am-InGaZnO4, O atom (neighbours In at 2.05 Å (which has 5 O), In at 2.09 Å (6 O), In at 2.16 Å (6 O); 2.6 Å from the defect) at interstitial H (charge -1; as H on metal; nearest metals In at 1.7 Å, Ga at 2.4 Å, In at 2.6 Å, In at 3.1 Å and In at 3.2 Å) / r2SCAN ΔSCF (remark: not checked against measurements; a learned potential made the glass; usually not the lowest form at this charge; without the cell's charged background, about 0.2 eV higher per unit of positive charge) / O 1s chemical shift in binding energy, referenced to the average of all O sites in the defect-free film -0.55 eV
C-type yttrium oxide, O_i–H_i center, charge -1, atom: O with 1 H at 1.01 Å, 4 Y at 2.30 to 2.43 Å and 6 O at 2.44 to 2.68 Å, part of the defect / PBEsol ΔSCF on r2SCAN geometries (remark: such values missed their lab check) / O 1s XPS chemical shift relative to the defect-free host 0.54 eV
orthorhombic HfO2(100)/amorphous SiO2 stack, added O atom (bonded to 2 Si at 1.60 Å with an angle of 136°; 6.1 Å into the amorphous SiO2 from the interface) at interstitial O (charge 0; 6.2 Å into the amorphous SiO2 from the interface) in a stack / r2SCAN ΔSCF on HSE06 geometries (remark: atoms' shifts narrowly missed their lab check; one small model of the interface; includes this model's interface dipole) / core-level O 1s binding-energy shift (relative to the mean line inside the orthorhombic HfO2 without the defect) 2.08 eV
HfO2/SiO2 bilayer on (001)-oriented Si0.75Ge0.25 epitaxially strained to the Si lattice, O atom (bonded to 2 Si at 1.64 to 1.68 Å with an angle of 143°; 5.7 Å from the defect's centre; 0.1 Å into the Si0.75Ge0.25 from the Si0.75Ge0.25/SiO2 interface at the channel's upper face) at interstitial H (charge -1; 1.4 Å into the amorphous SiO2 from the Si0.75Ge0.25/SiO2 interface at the channel's upper face) in a stack / r2SCAN ΔSCF on HSE06 geometries (remark: atoms' shifts narrowly missed their lab check; one small model of the interface; the alloy is an ordered stand-in) / O 1s BE shift vs. the same atom without the defect -0.37 eV
a-InGaZnO (In:Ga:Zn = 2:2:1), O atom (neighbours Ga at 1.96 Å (which has 4 O), Zn at 2.01 Å (4 O), Zn at 2.09 Å (4 O), In at 2.14 Å (5 O)), sample 5, generated by quenching, no defect introduced / r2SCAN ΔSCF (remark: not checked against measurements; a learned potential made the glass) / O 1s chemical shift in binding energy, referenced to the average of all O sites in the defect-free film 0.76 eV
bare Pd(111) slab, O atom (in ClMoO2; bonded to Mo) of the adsorbed product of the step MoO2Cl2 → MoO2Cl* + Cl*, surface concentration Γ = 0.95 nm⁻² / r2SCAN ΔSCF on r2SCAN+rVV10 geometries (remark: not checked against measurements; the product may have lower forms) / O 1s CLS vs. Mo-bonded O in gas-phase MoO2Cl2 (WF of the adsorbate-free surface added) -3.60 eV / initial-state contribution to the oxygen 1s chemical shift from oxygen bonded to molybdenum in MoO2Cl2 vapour, corrected by adding the adsorbate-free substrate's work function -0.79 eV / electronic relaxation part of the work-function-corrected oxygen 1s XPS shift vs. O attached to Mo in MoO2Cl2 vapour (Φ of the adsorbate-free surface added) -2.81 eV
amorphous indium-zinc oxide (1:3 In:Zn), O atom (neighbours Zn at 1.95 Å (which has 3 O), Zn at 1.98 Å (4 O), Zn at 2.10 Å (3 O), In at 2.22 Å (6 O), Zn at 2.41 Å (4 O); 2.23 Å from the defect) at an O vacancy holding one H (charge -1; as H on metal; the missing O was bonded to 4 Zn; nearest metals Zn at 1.3 Å, Zn at 1.7 Å, Zn at 1.7 Å, Zn at 2.8 Å and In at 3.3 Å) / r2SCAN ΔSCF (remark: not checked against measurements; a learned potential made the glass; it may ionize in a larger cell; metals trap two of the electrons, and in HSE06 such forms are almost never as stable as charge +1; includes a lasting rearrangement of the glass; without the cell's charged background, about 0.2 eV higher per unit of positive charge) / O 1s chemical shift in binding energy, referenced to the average of all O sites in the defect-free film -0.54 eV
A-type lanthanum oxide, point defect Ti_La, charge +1, atom: O with 1 Ti at 1.83 Å and 3 La at 2.43 Å, 1.8 Å from the defect / r2SCAN ΔSCF (remark: such values missed their lab check) / O 1s binding energy shift with respect to the corresponding site in the pristine bulk 1.33 eV / O 1s XPS chemical shift vs. the mean of all oxygen sites in the defect-free crystal 1.46 eV / initial-state term of ΔE_B(O 1s) (defective minus perfect crystal, same site) 1.23 eV / ΔE_B(O 1s) due to final-state effects (vs. the same site in the pristine host) 0.10 eV
1L MoS2 covered by amorphous HfO2, O atom (bonded to 5 Hf at 2.13 to 2.79 Å; 2.3 Å from the defect's centre; 6.1 Å into the amorphous HfO2 from the interface) at an O vacancy (charge +2; 6.1 Å into the amorphous HfO2 from the interface) in a stack / r2SCAN ΔSCF on HSE06+D3(BJ) geometries (remark: atoms' shifts narrowly missed their lab check; one small model of the interface; includes a wider rearrangement of the stack) / O 1s BE shift vs. the same atom without the defect 0.45 eV
amorphous HfO2 on amorphous Al2O3, O atom (bonded to 4 Hf at 2.11 to 2.59 Å; 4.5 Å from the defect's centre; 3.4 Å into the amorphous HfO2 from the interface) at an O vacancy (charge +1; spin moment 1 μB; 4.1 Å into the amorphous HfO2 from the interface) in a stack / PBEsol ΔSCF on HSE06 geometries (remark: atoms' shifts narrowly missed their lab check; one small model of the interface; the mean of any spin-split line; includes a wider rearrangement of the stack) / O 1s BE shift vs. the same atom without the defect 0.19 eV
HfZrO4 (HZO) (Pc), Va_O–Ga_Hf center, polar orthorhombic phase, Hf and Zr in alternate (001) planes, charge +1, on the O site with 2 Hf at 2.04 to 2.14 Å and 1 Zr at 2.17 Å, atom: O with 1 Ga at 1.96 Å, 2 Zr at 2.20 to 2.33 Å and 1 Hf at 2.44 Å, 2.0 Å from the defect / HSE06 ΔSCF on r2SCAN geometries (remark: such values missed their lab check) / O 1s binding energy shift with respect to the corresponding site in the pristine bulk 0.21 eV / O 1s XPS chemical shift vs. the mean of all oxygen sites in the defect-free crystal 0.45 eV
(2×2)-O/Ru(0001) (0.25 ML, hcp hollow), O atom (bonded to C, and to Ru of the surface; one of 2 alike) of intact adsorbed CoCp(CO)2, surface concentration Γ = 0.99 nm⁻² / RPBE ΔSCF on r2SCAN+rVV10 geometries (remark: not checked against measurements) / core-level O 1s binding-energy shift (relative to O bonded to C in gaseous CoCp(CO)2, after adding the adsorbate-free surface's work function) -2.85 eV
hydroxylated (-111) surface of monoclinic ZrO2 with 4.5 bridging OH groups per nm², O atom (in C4H10O3P; bonded to H and P, and to Zr of the surface; donating an H bond to O) of reacted BuPO3H2 (split into C4H10O3P (on Zr) and H (on O)), surface concentration Γ = 0.75 nm⁻² / PBEsol ΔSCF on r2SCAN+rVV10 geometries (remark: not checked against measurements; other products may be lower) / core-level O 1s binding-energy shift (relative to O bonded to H and P in gaseous BuPO3H2) -1.95 eV
TiN(111)/orthorhombic Hf0.5Zr0.5O2/TiN(111) stack with 5.6 additional O atoms per nm², O atom (bonded to 2 Zr at 2.05 to 2.10 Å and 1 Hf at 2.10 Å; 2.9 Å from the defect's centre; 3.6 Å into the orthorhombic Hf0.5Zr0.5O2 from the electrode's outer plane that the polarization points away from) at an O vacancy (1.3 Å outside the electrode's outer plane that the polarization points away from) in a stack / PBEsol ΔSCF on r2SCAN geometries (remark: atoms' shifts narrowly missed their lab check; one small model of the interface; the oxide has a head-to-head domain wall; the shift's zero is unsure by a few tenths of an eV) / core-level O 1s binding-energy shift (relative to the mean line 3 to 5.5 Å from the metal in the orthorhombic Hf0.5Zr0.5O2 without the defect) -0.46 eV / initial-state part of the O 1s shift (relative to the mean line 3 to 5.5 Å from the metal in the orthorhombic Hf0.5Zr0.5O2 without the defect) -0.27 eV / final-state (screening) part of the O 1s shift (relative to the mean line 3 to 5.5 Å from the metal in the orthorhombic Hf0.5Zr0.5O2 without the defect) -0.19 eV
amorphous In-Ga-Zn oxide (In:Ga:Zn = 10:1:1), O atom (neighbours Ga at 1.85 Å (which has 4 O), In at 2.09 Å (4 O), In at 2.11 Å (3 O); 3.23 Å from the defect) at an O vacancy holding one H (charge -1; as H on metal; the missing O was bonded to 3 In; nearest metals In at 2.1 Å, In at 2.1 Å, In at 3.1 Å, In at 3.6 Å and Ga at 3.7 Å) / LAK ΔSCF on r2SCAN geometries (remark: not checked against measurements; a learned potential made the glass; it may ionize in a larger cell; metals trap two of the electrons, and in HSE06 such forms are almost never as stable as charge +1; includes a lasting rearrangement of the glass; without the cell's charged background, about 0.2 eV higher per unit of positive charge) / O 1s chemical shift in binding energy, referenced to the average of all O sites in the defect-free film 0.18 eV
Al2O3 on cation-terminated In0.5Ga0.5As(001), O atom (bonded to 3 Al at 1.78 to 1.83 Å; 2.5 Å from the defect's centre; 2.5 Å into the amorphous Al2O3 from the interface) at an O vacancy (charge 0; 3.3 Å into the amorphous Al2O3 from the interface) in a stack / PBEsol ΔSCF on HSE06 geometries (remark: atoms' shifts narrowly missed their lab check; one small model of the interface; the alloy is an ordered stand-in) / O 1s core-level shift with respect to the mean binding energy in the interior of a-Al2O3 without the defect 0.19 eV / O 1s ΔBE (initial-state part, ref. mean BE inside a-Al2O3 without the defect) 0.52 eV / final-state relaxation component of the oxygen 1s photoemission shift from the average line inside the amorphous Al2O3 before the defect is introduced -0.33 eV
bare Cu(111) slab, O atom (in OH; bonded to H, and to 2 Cu of the surface) of reacted H2O2 (split into 2 × OH (on Cu)), surface concentration Γ = 1.14 nm⁻² / RPBE ΔSCF on r2SCAN+rVV10 geometries (remark: not checked against measurements; other products may be lower) / ΔE_B(O 1s) relative to H2O2(g) (O bound to H and O) after adding Φ of the adsorbate-free surface -5.68 eV
Al2O3/Al0.25Ga0.75N(0001), O atom (bonded to 4 Al at 1.78 to 2.15 Å; 2.4 Å from the defect's centre; 4.9 Å into the amorphous Al2O3 from the interface at the Ga face (0001) of Al0.25Ga0.75N) at an O vacancy (charge 0; 3.9 Å into the amorphous Al2O3 from the interface at the N face (000-1) of Al0.25Ga0.75N) in a stack / HSE06 ΔSCF (remark: atoms' shifts narrowly missed their lab check; one small model of the interface; the glass has partly ordered) / O 1s BE shift vs. the same atom without the defect -0.21 eV
amorphous Ga-Zn oxide (Ga:Zn = 1:5), O atom (of those within 4 Å) whose 1s level changes most at interstitial H (charge -1) / r2SCAN ΔSCF (remark: not checked against measurements; a learned potential made the glass; without the cell's charged background, about 0.2 eV higher per unit of positive charge; some sites include a lasting rearrangement of the glass; most sites probably have a lower form) / average O 1s binding energy shift of 8 sites with respect to the O average in the defect-free film -0.29 eV / minimum ΔE_B(O 1s) over 8 sites, referenced to the mean for O in the defect-free film -0.94 eV / O 1s BE shift vs. the defect-free film's O mean (highest of 8 sites) 0.73 eV
a-InGaZnO (In:Ga:Zn = 4:1:1), O atom (neighbours In at 2.03 Å (which has 4 O), In at 2.14 Å (4 O), In at 2.17 Å (6 O); 2.0 Å from the defect) at an O vacancy (charge +2; the missing O was bonded to 4 In; nearest metals In at 2.2 Å, In at 2.2 Å, In at 2.7 Å, In at 3.4 Å and In at 3.7 Å) / HSE06 ΔSCF on r2SCAN geometries (remark: not checked against measurements; a learned potential made the glass; includes a lasting rearrangement of the glass; without the cell's charged background, about 0.2 eV higher per unit of positive charge) / O 1s chemical shift in binding energy, referenced to the average of all O sites in the defect-free film 0.24 eV
amorphous SiO2 bearing 4.1 OH groups per square nanometer, O atom (in C4H10OSi; bonded to C and Si; accepting an H bond from O) of the adsorbed product of the step O-H* + O-Si(nPr)(OMe)2* → (O)2Si(nPr)(OMe)* + MeOH (earlier: Si(nPr)(OMe)3 binds at O-H and loses OMe as MeOH), surface concentration Γ = 0.69 nm⁻² / r2SCAN ΔSCF on r2SCAN+rVV10 geometries (remark: not checked against measurements; one small patch, and a learned potential made the glass; the surface is metastable, as it has a lower form; the product may have lower forms) / core-level O 1s binding-energy shift (relative to O bonded to C and Si in gaseous Si(nPr)(OMe)3) 0.63 eV / initial-state part of the O 1s shift (relative to O bonded to C and Si in gaseous Si(nPr)(OMe)3) 1.37 eV / final-state (screening) part of the O 1s shift (relative to O bonded to C and Si in gaseous Si(nPr)(OMe)3) -0.74 eV
SiO2 on InGaZnO4 (both amorphous), O atom (bonded to 2 Ga at 1.84 Å and 1 In at 2.34 Å; 1.7 Å from the defect's centre; 3.9 Å into the amorphous InGaZnO4 from the interface) at a Ga vacancy with added H (charge -2; 2.9 Å into the amorphous InGaZnO4 from the interface) in a stack / PBEsol ΔSCF on HSE06 geometries (remark: atoms' shifts narrowly missed their lab check; one small model of the interface; includes a wider rearrangement of the stack) / O 1s core-level shift with respect to the mean binding energy in the interior of a-InGaZnO4 without the defect -0.29 eV / O 1s ΔBE (initial-state part, ref. mean BE inside a-InGaZnO4 without the defect) -0.56 eV / final-state relaxation component of the oxygen 1s photoemission shift from the average line inside the amorphous InGaZnO4 before the defect is introduced 0.27 eV
β-Si3N4(0001) with 6.0 NH2 and 6.0 NH per nm², O atom (in C2F3O2, which has no bond to the surface; bonded to C; accepting an H bond from N; one of 2 alike) of reacted CF3COOH (split into C2F3O2 (with no bond to the surface) and H (on N)), coverage 0.67 per nm² / HSE06 ΔSCF on r2SCAN+rVV10 geometries (remark: not checked against measurements; other products may be lower) / O 1s CLS vs. C-bonded O in gas-phase CF3COOH -4.36 eV
fluorinated monoclinic HfO2(-111) surface (18.3 F/nm²), O atom (bonded to C, and to Hf of the surface; accepting an H bond from O) of intact adsorbed hexafluoroacetylacetone (enol), surface concentration Γ = 0.76 nm⁻² / PBEsol ΔSCF on r2SCAN+rVV10 geometries (remark: not checked against measurements; the surface is metastable, as it has a lower form; a bond of the surface opens) / core-level O 1s binding-energy shift (relative to O bonded to C in gaseous Hhfac) 0.09 eV
HfO2 (amorphous) contacted on both sides by TiN(001), O atom (bonded to 3 Hf at 2.07 to 2.18 Å; 4.1 Å into the amorphous HfO2 from the electrode's outer plane) in a stack / PBEsol ΔSCF on r2SCAN geometries (remark: atoms' shifts narrowly missed their lab check; one small model of the interface; the stack has a lower, rebuilt form; the shift's zero is unsure by a few tenths of an eV) / O 1s XPS chemical shift referenced to the average binding energy of amorphous HfO2 sites 3 to 5.5 Å from the metal -0.20 eV / initial-state contribution to the O 1s core-level shift relative to the mean line in the amorphous HfO2 at 3 to 5.5 Å from the metal -0.24 eV / final-state (relaxation) component of the O 1s chemical shift referenced to the mean peak position in amorphous HfO2 at 3 to 5.5 Å from the metal 0.04 eV
Mo(110), with half a layer of O in threefold hollows (2×1), O atom (in O4Ru; bonded to Ru, and to 2 Mo of the surface) of reacted RuO4 (split into O3Ru (on Mo) and O (on Mo)), coverage 0.89 per nm² / RPBE ΔSCF on r2SCAN+rVV10 geometries (remark: not checked against measurements; other products may be lower) / O 1s CLS vs. Ru-bonded O in gas-phase RuO4 (WF of the adsorbate-free surface added) -4.04 eV
a-InGaZnO (In:Ga:Zn = 1:1:4), O atom (neighbours Ga at 1.91 Å (which has 4 O), Ga at 1.91 Å (4 O), Zn at 2.08 Å (4 O), In at 2.31 Å (5 O)), sample 2, generated by quenching, no defect introduced / LAK ΔSCF on r2SCAN geometries (remark: not checked against measurements; a learned potential made the glass) / O 1s chemical shift in binding energy, referenced to the average of all O sites in the defect-free film 0.85 eV
bare bixbyite In2O3(111), O atom (in ClMoO2; bonded to Mo, and to In of the surface; one of 2 alike) of reacted MoO2Cl2 (split into ClMoO2 (on In and O) and Cl (on In)), coverage 0.56 per nm² / r2SCAN ΔSCF on r2SCAN+rVV10 geometries (remark: not checked against measurements; other products may be lower) / O 1s CLS vs. Mo-bonded O in gas-phase MoO2Cl2 -1.92 eV / initial-state component of the O 1s binding energy shift with respect to O bound to Mo in gaseous MoO2Cl2 -0.55 eV / screening term in ΔE_B(O 1s) relative to Mo-bound O in MoO2Cl2(g) -1.37 eV
a-InGaZnO (In:Ga:Zn = 5:1:6), O atom (neighbours Ga at 1.86 Å (which has 4 O), Zn at 1.99 Å (4 O), Zn at 2.05 Å (4 O), Zn at 2.14 Å (4 O)), sample 3, generated by quenching, no defect introduced / HSE06 ΔSCF on r2SCAN geometries (remark: not checked against measurements; a learned potential made the glass) / O 1s chemical shift in binding energy, referenced to the average of all O sites in the defect-free film 0.97 eV
Al2O3 on InGaZnO4 (both amorphous), O atom (bonded to 1 H at 0.99 Å, 1 Ga at 1.88 Å and 1 In at 2.23 Å; bonded to the added H; 3.8 Å into the amorphous InGaZnO4 from the interface) at interstitial H (charge +1; 4.7 Å into the amorphous InGaZnO4 from the interface) in a stack / HSE06 ΔSCF (remark: atoms' shifts narrowly missed their lab check; one small model of the interface; includes a wider rearrangement of the stack; not converged with the cell's size) / O 1s BE shift vs. the same atom without the defect 1.73 eV
Hf0.5Zr0.5O2 on SiO2 (both amorphous), O atom (bonded to 1 Si at 1.65 Å and 2 Hf at 2.07 to 2.27 Å; 0.1 Å into the amorphous SiO2 from the interface) in a stack / HSE06 ΔSCF (remark: atoms' shifts narrowly missed their lab check; one small model of the interface; includes this model's interface dipole) / O 1s CLS vs. mean BE inside a-Hf0.5Zr0.5O2 1.03 eV
bare RuAl(110) surface, O atom (bonded to Al and 2 Ru of the surface; one of 3 alike) of reacted O3 (split into 3 × O (on Al and Ru)), surface concentration Γ = 1.00 nm⁻² / PBEsol ΔSCF on r2SCAN+rVV10 geometries (remark: not checked against measurements; other products may be lower) / ΔBE(O 1s) relative to O-bonded O in O3 gas, after adding the adsorbate-free surface work function Φ -6.98 eV